BaSrPbV2O8 (space group No. 160) by LAK (remark: doubtful: it includes the strain energy of another functional's geometry) → energy of mixing from Ba2SrV2O8 and SrPb2V2O8 in the R-3m structure -1.301 meV/atom